DFT results

| crystal | space group | system | theory | remark | result |
|---|---|---|---|---|---|
| amorphous indium gallium zinc oxide with an atomic ratio of In:Ga:Zn = 1:3:2 | - | O atom (bonded to 1 Ga and 2 Zn; 3.24 Å from the defect) at an O vacancy (charge 0; the missing O was bonded to 1 In, 1 Ga and 1 Zn; nearest metals Zn at 1.5 Å, Ga at 1.6 Å, In at 2.5 Å, Ga at 3.1 Å and Ga at 3.1 Å) | r2SCAN | such values missed their lab check; a learned potential made the glass; the sign means little, as η is near 1 | oxygen-17 quadrupolar coupling C_Q -3.58 MHz; electric field gradient asymmetry parameter 0.96 |
| clean (110) surface of RuAl | - | Nb atom (bonded to 5 Cl, and to Al of the surface) of intact adsorbed NbCl5, adsorbed at an areal density of 1.00/nm² | r2SCAN on r2SCAN+rVV10 geometries | at best metastable, as a reacted form is lower | net Bader charge of the niobium atom in the ground state 1.77 e; QTAIM charge of Nb in the presence of the core hole, including the hole's charge 1.31 e; extra electrons in the adsorbate's Bader volumes with the core hole relative to the ground state (overestimate of charge transfer) 1.25 |
| pseudomorphic Ru on bare ZrN(100) | - | - | r2SCAN+rVV10 | this method missed its lab check on wetting; a stack has a lower form in a 2×2 cell | differential formation energy per atom of monolayer 2 (reference: unstrained bulk metal) 0.36 eV; differential formation energy per atom of monolayer 3 (reference: unstrained bulk metal) 0.19 eV |
| InGaZnO₄ (amorphous) | - | In atom (with a share of the trapped electrons; neighbours O at 2.12, 2.14, 2.27 and 2.44 Å; nearest metal In at 2.81 Å; 1.73 Å from the defect) at an O vacancy (charge 0; the missing O was bonded to 2 In and 1 Zn; nearest metals In at 1.7 Å, In at 2.0 Å, Zn at 2.6 Å, Ga at 3.4 Å and Ga at 3.7 Å) | r2SCAN ΔSCF | not checked against measurements; a learned potential made the glass | ΔEB(In 3d) with respect to the pristine-film In average -0.19 eV |
| adsorbed HfCl₄ on a fluorinated monoclinic HfO₂ (1̄11) surface carrying 18.3 F atoms per nm² | - | not dissociated, surface concentration 0.76E14 cm-2 | RPA+rSE@PBEsol//r2SCAN+rVV10 | not checked against measurements; partly dissociated, with a bond stretched by over 18%; the surface is metastable, as it has a lower form; a bond of the surface opens | adsorption energy (negative if bound) -1.12 eV |
| Al₆Re | Cmcm | V_AlV_Re | PBEsol + transition-state theory with r2SCAN vibrations | the same calculation in r2SCAN missed its lab check on diffusion in compounds; a lower path may exist; may depend on the cell's size | log10 of the defect diffusion coefficient along the b axis in cm²/s at 300 °C -31.6 |
| monoclinic gallia | - | substitutional nitrogen impurity at the oxygen site, O site surrounded by 3 Ga atoms averaging 1.91 Å away, m_tot(q = +3) = 0 μB, m_tot(q = +2) = 1 μB, q = +3 not in its ground-state configuration | DD-r2SCAN | one charge is never the lowest (negative U); a lower electronic state was found; such values missed their lab check | luminescence band width at 0 K for capture of an electron by the defect with charge +3 0.62 eV |
| substitutional Cr on the W site next to Se vacancy in freestanding 2H-WSe₂ monolayer | - | - | rev-vdW-DF2 | its spin or shape changed in this method; such values missed their lab check | ε(−1/−2) − Ev 2.38 eV; Ec − ε(−1/−2) -0.78 eV; vacuum-referenced (-1/-2) charge transition level -2.93 eV |
| amorphous phase of TiO₂ | - | reaction Ti-O + NH3 → Ti-NH2 + H-O of one molecule with one Ti-O bond, for one 1.92 Å Ti–O bond chosen for its low-energy transition state, attacked Ti coordinated by 5 O, leaving O by 3 Ti, Ti–O–Ti angles 105° and 114° to that bond | rev-vdW-DF2 on r2SCAN+rVV10 geometries | barely checked against measurements; a learned potential made the glass; other bonds change too; probably about 0.2 eV too low, to judge by coupled cluster on molecules; the search is unsure in glasses with a metal; the attacked bond doesn't fully break | TS energy (relative to the isolated molecule and bare glass) 0.76 eV |
| La,Si-codoped m-HfO₂ (P21/c), 6.25% La and 3.12% Si per cation site, compensating V_O on 1.56% of O sites | - | zero pressure, one Hf₂₉La₂SiO₆₃ SQS | PBEsol | not checked against measurements | average high-frequency dielectric constant ε∞ 4.84 |
| α-quartz SiO2 | P3221 | Ga on Si's site next to N on O's site, charge 0, spin 1, about C1 symmetry, nucleus: O with 2 Si at 1.59 to 1.62 Å, 2.67 Å from the atom with the most spin | r2SCAN on HSE06 geometries | in a test radical the isotropic part was over 25% off the all-electron value | isotropic ¹⁷O hyperfine constant A_iso -1.51 MHz; ¹⁷O axial hyperfine parameter b with A∥ = a + 2b -3.63 MHz |
| fluorine substituting for oxygen in amorphous indium gallium zinc oxide (In:Ga:Zn = 3:2:1) | - | Fermi energy at the conduction band edge, ½F₂ and ½O₂ reference states, O site formerly bound to Ga (1.82 Å), Zn (1.88 Å), In (2.14 Å) | DD-PBE0 | a learned potential made the glass; not checked against measurements; one site in one model | defect formation energy, q = +1 -0.59 eV; defect formation energy, q = -1 0.44 eV |
| gaseous RhCp(NH3) | - | name: ammine(cyclopentadienyl)rhodium | PBE0-D3(BJ)//ωB97X-D3(BJ) | not checked against measurements; the ion is at best metastable; a dipole-bound anion wouldn't show in this basis | adiabatic EA with rearrangement of the anion 0.05 eV |
| 4H-SiC | P63mc | Au on Si's site, on the 2b site with 4 C neighbours at a mean 1.89 Å | r2SCAN | - | closest gold–carbon distance, charge state -1 2.13 Å; distance of the Au atom from the lattice site, charge -1 0.02 Å; closest gold–carbon distance, charge state -2 2.14 Å; distance of the Au atom from the lattice site, charge -2 0.02 Å; closest gold–carbon distance, charge state -3 2.16 Å; distance of the Au atom from the lattice site, charge -3 0.02 Å |
| bare Si(100) in the p(2×2) buckled-dimer reconstruction | - | Sn atom (in C6H18N3Sn; bonded to 3 N) of reacted Sn(NMe2)4 (split into C6H18N3Sn (on Si) and C2H6N (on Si)), adsorbed at an areal density of 0.85/nm² | r2SCAN ΔSCF on r2SCAN+rVV10 geometries | not checked against measurements; other products may be lower | core-level Sn 3d5/2 binding-energy shift (relative to Sn bonded to 4 N in gaseous Sn(NMe2)4) -0.02 eV; initial-state part of the Sn 3d5/2 shift (relative to Sn bonded to 4 N in gaseous Sn(NMe2)4) 1.50 eV; final-state (screening) part of the Sn 3d5/2 shift (relative to Sn bonded to 4 N in gaseous Sn(NMe2)4) -1.52 eV |
| bixbyite indium sesquioxide | Ia3̄ | complex of an interstitial hydrogen atom and a vacancy on the oxygen sublattice, total spin moment of 0 μB in the +3 charge state and 1 μB in the +2 charge state | HSE06 | one charge is never the lowest (negative U); the pair isn't bound at some charges; such energies were too low in their lab check | vertical photoionisation energy for electron release from charge state +2 0.85 eV |
| amorphous indium gallium zinc oxide with an atomic ratio of In:Ga:Zn = 1:1:4 | - | In atom (with a share of the trapped electrons; neighbours O at 2.08, 2.18, 2.20 and 2.32 Å; nearest metal Zn at 3.10 Å; 3.29 Å from the defect) at an O vacancy holding one H (charge -1; as H on metal; the missing O was bonded to 4 Zn; nearest metals Zn at 1.9 Å, Zn at 2.1 Å, Zn at 2.1 Å, Zn at 2.8 Å and Zn at 3.0 Å) | r2SCAN ΔSCF | not checked against measurements; a learned potential made the glass; it may ionize in a larger cell; metals trap two of the electrons, and in HSE06 such forms are almost never as stable as charge +1; without the cell's charged background, about 0.2 eV higher per unit of positive charge | ΔEB(In 3d) with respect to the pristine-film In average -0.52 eV |
| reaction IrCp(CO)2(g) + 29/4 O2(g) → Ir(s) + 7 CO2(g) + 5/2 H2O(g) | - | - | ωB97M-V with measured sublimation enthalpies | this method missed its lab check | ΔH_298K for the reaction -32.46 eV |
| gas-phase reaction Si(NCO)4 + NH3 → Si(NCO)3(NH2) + HNCO | - | - | PBE0-D3(BJ) | not checked against measurements; the barrier from the reactants' complex may be much higher | enthalpy of activation, ΔH‡, at T = 298 K for a single step, with separated reactants as the zero of enthalpy 93.8 kJ/mol; ΔS^‡ of the elementary step at 298 K and 1 bar, vs. separated reactants -169 J/(mol K) |
| the intrinsic stacking fault on (111) in a random fcc Ag0.917In0.083 alloy | - | without segregation | PBEsol on r2SCAN geometries | the same calculation in r2SCAN missed its lab check | stacking fault energy 3.2 mJ/m² |
| single Na atom on freestanding 1H-phase MoSe₂ monolayer with both Se atoms removed from each of two neighbouring columns | - | landing site, 77 atoms in the sheet supercell | HSE06+rVV10 on r2SCAN+rVV10 geometries | - | energy of the highest occupied state referenced to the atom-side vacuum level -5.27 eV; E_LUMO vs. vacuum level on the side with the atom -4.80 eV |
| HfF4(100) | - | reaction HfBr3* + F* + HBr(g) → HfBr4* + HF(g) at a top Hf atom (originally bonded to 6 F), 1.52 nm² cell | ωB97M-V//r2SCAN+rVV10 | not checked against measurements; a state may be metastable | ligand uptake energy (negative = exothermic) 1.18 eV |
| gas-phase reaction Rh(allyl)(C2H4)2 + H2 → RhH(C2H4)2 + propene | - | - | ωB97M-V//PBE0-D3(BJ) in PySCF | not checked against measurements; the saddle lies below the separated products; oxidative addition wasn't searched | enthalpy of activation, ΔH‡, at T = 298 K for a single step, with separated reactants as the zero of enthalpy 48.8 kJ/mol |
| O atom loss from gas-phase V(O)H₂⁻ to give VH₂⁻ | - | - | ωB97M-V//ωB97X-D3(BJ) | not checked against measurements; unsure, as CCSD(T) disagrees | dissociation energy (T = 0 K) 7.33 eV |